First-principles data

formula & symmetry & case & functional & remark & result \\
\hline
TlGaAlP3 & Imm2 & (010) surface, 8.0 Å film & vdW-DF-cx & doubtful: it includes the strain energy of another functional's geometry & surface energy 0.83 J/m² \\
GaB5As6 & No. 8 & neutral boron monovacancy (site 3 of 5), 36-atom cell, from the pure elements & r²SCAN & doubtful: it includes the strain energy of another functional's geometry & formation energy 1.40 eV \\
Cs2TiCl6 & Fm-3m & (111) surface, 11.8 Å film & GGA-PBEsol & - & mean distance to the nearest neighbour 2.609 Å; distance between the film's outermost nuclei 8.639 Å; shortest distance between two atoms 2.330 Å \\
barium zirconium tin oxide Ba4Zr3SnO12 & No. 123 & neutral zirconium monovacancy (site 1 of 2), 40-atom cell & DFT-LDA & - & net spin moment of the cell 3.911 μB; largest spin moment on one atom 0.539 μB \\